Computed values

Task: estimate the PBEsol, Reuss's bound at 300 K result for the rubidium molybdenum arsenide Rb2Mo3As3 (P-6m2, No. 187).
Answer: bulk modulus in the Reuss approximation at room temperature calculated with the PBEsol functional 30.2 GPa

Task: estimate the PBEsol, Reuss's bound at 300 K result for Al4Si9P3 (P-4m2, No. 115).
Answer: bulk modulus in the Reuss approximation at room temperature calculated with the PBEsol functional 85 GPa